First-principles data

1. Si-H scission in the SiGe cluster model SiH(GeH₃)₂-H by HF in the presence of H₃O⁺ in water, 3 further explicit waters, etchant at 1 mol/L, its parts already together, direct path with no adduct: ωB97M-V/SMD//B3LYP-D4 (remark: this method missed its lab check) Gibbs free energy barrier at 25 °C (largest rise from the reactants or any preceding minimum) 100.6 kJ/mol, log10 of the per-bond transition state theory rate in s⁻¹ at 25 °C with 1 M preformed etchant complex -4.8
2. aqueous oxidation of the Si-Si bond of SiH(OSiH3)(SiH3)-SiH3 (a cluster model of silicon's native oxide) by H2SO5, 3 further explicit waters, etchant at 1 mol/L, its parts already together, an alternative to the lowest path found, one-step oxidation: PBE0-D3(BJ)/SMD//B3LYP-D4 (remark: this method missed its lab check) Gibbs free energy barrier at 25 °C (largest rise from the reactants or any preceding minimum) 101.2 kJ/mol
3. Si-H bond of Si(SiH₃)(OH)₂-H, a model cluster for silicon, oxidized by aqueous H₂O₂ in the presence of HCl, 3 further explicit waters, etchant at 1 mol/L, its parts already together, an alternative to the lowest path found, one-step oxidation: DLPNO-CCSD(T)/CBS//B3LYP-D4 plus ωB97M-V/SMD solvation (remark: this method missed its lab check) Gibbs free energy barrier at 25 °C (largest rise from the reactants or any preceding minimum) 110.3 kJ/mol
4. HF₂⁻ cleavage of Si-C in Si(OH)₃-CH₂F(aq), a cluster model of a low-κ film as made or after plasma, 3 further explicit waters, etchant at 1 mol/L, associative path: LC-ωPBE-D3(BJ)/SMD//B3LYP-D4 (remark: this method missed its lab check; B3LYP-D4 and ωB97M-V disagree, so the saddle may be misplaced) Gibbs free energy barrier at 25 °C (largest rise from the reactants or any preceding minimum) 142.8 kJ/mol, log10 of the Eyring rate constant per bond (s⁻¹) at 25 °C and 1 M etchant -12.2